DFT results

Compound  System  Functional  Wiberg bond index (WBI) for the Si-Sb bond to the departing group  Intrinsic atomic orbital partial charge on the central silicon atom [e]  net atomic charge of the leaving Sb from IAO population analysis [e]  Wiberg bond index (WBI) for the incipient Si–F bond
first transition state in the aqueous cleavage of the Si-Sb bond of Si(OH)3-SbH2 (a cluster model of antimony-doped silicon) by F⁻  3 further explicit waters, etchant at 1 mol/L, associative path; at this point: Si-F forms  ωB97M-V/SMD//B3LYP-D4  0.87  1.54  0.07  0.22